YIrPtGe2 (space group P4/nmm) / r2SCAN / Vzz at the Ir nucleus: 4.50 ×10²¹ V/m² / EFG asymmetry parameter η at the Ir site: 0.00 / absolute value of the nuclear quadrupole coupling constant of iridium: 88.8 MHz / highest ν_NQR(Ir): 44.4 MHz
orthorhombic La2GeSi (space group Pmc21) / r2SCAN / Vzz at the Ge nucleus: -9.84 ×10²¹ V/m² / EFG asymmetry parameter η at the Ge site: 0.56 / absolute value of the nuclear quadrupole coupling constant of germanium: 46.6 MHz / highest ν_NQR(Ge): 7.57 MHz / Vzz at the Si nucleus: -4.06 ×10²¹ V/m² / EFG asymmetry parameter η at the Si site: 0.58
orthorhombic Ca2NiPt2 (space group Immm) / r2SCAN / Vzz at the Pt nucleus: -29.4 ×10²¹ V/m² / EFG asymmetry parameter η at the Pt site: 0.84
monoclinic Sr2AgAu (space group P21/m) / r2SCAN / Vzz at the Au nucleus: 12.7 ×10²¹ V/m² / EFG asymmetry parameter η at the Au site: 0.49 / absolute value of the nuclear quadrupole coupling constant of gold: 168 MHz / highest ν_NQR(Au): 87.4 MHz
orthorhombic La2AgAu (space group Pmc21) / r2SCAN / Vzz at the Au nucleus: -18.6 ×10²¹ V/m² / EFG asymmetry parameter η at the Au site: 0.57 / absolute value of the nuclear quadrupole coupling constant of gold: 247 MHz / highest ν_NQR(Au): 130 MHz
hexagonal Y3RhAu2Zn3 (space group P-62m) / r2SCAN / Vzz at the Au nucleus: 10.9 ×10²¹ V/m² / EFG asymmetry parameter η at the Au site: 0.00
hexagonal ScRhAu (space group P63/mmc) / r2SCAN / Vzz at the Au nucleus: -9.44 ×10²¹ V/m² / EFG asymmetry parameter η at the Au site: 0.00 / absolute value of the nuclear quadrupole coupling constant of gold: 125 MHz / highest ν_NQR(Au): 62.5 MHz
monoclinic C19H16AuClN2 (space group Cc) / r2SCAN+rVV10 / Vzz at the Au nucleus: -63.1 ×10²¹ V/m² / EFG asymmetry parameter η at the Au site: 0.08 / absolute value of the nuclear quadrupole coupling constant of gold: 834 MHz / highest ν_NQR(Au): 418 MHz
orthorhombic Sr6Ca3Ir (space group Cmcm) / r2SCAN / Vzz at the Ir nucleus: -3.80 ×10²¹ V/m² / EFG asymmetry parameter η at the Ir site: 0.26 / absolute value of the nuclear quadrupole coupling constant of iridium: 75.0 MHz / highest ν_NQR(Ir): 37.9 MHz
Mg3IrZn8 (space group R3m) / r2SCAN / Vzz at the Ir nucleus: -0.71 ×10²¹ V/m² / EFG asymmetry parameter η at the Ir site: 0.00 / absolute value of the nuclear quadrupole coupling constant of iridium: 14.1 MHz / highest ν_NQR(Ir): 7.04 MHz
Ba3Ir2O7 (space group I4/mmm) / r2SCAN / Vzz at the Ir nucleus: -7.78 ×10²¹ V/m² / EFG asymmetry parameter η at the Ir site: 0.00 / absolute value of the nuclear quadrupole coupling constant of iridium: 153 MHz / highest ν_NQR(Ir): 76.7 MHz
triclinic Ni7RhPt2 (space group P-1) / r2SCAN / Vzz at the Rh nucleus: -1.50 ×10²¹ V/m² / EFG asymmetry parameter η at the Rh site: 0.72 / Vzz at the Pt nucleus: 1.02 ×10²¹ V/m² / EFG asymmetry parameter η at the Pt site: 0.56